First-principles data

* trigonal ordered Hf0.25Ti0.75As0.5P0.5 (space group P3m1, no. 156), (11-20)-oriented surface, slab thickness = 8.9 Å: HSEsol (remark: doubtful: it includes the strain energy of another functional's geometry) surface energy 1.9 J/m2
* tetragonal Ru5TaSi4 (space group P4/mmm, no. 123), (110)-oriented surface, slab thickness = 4.1 Å: HISS (remark: doubtful: it includes the strain energy of another functional's geometry) surface energy 2.4 J/m2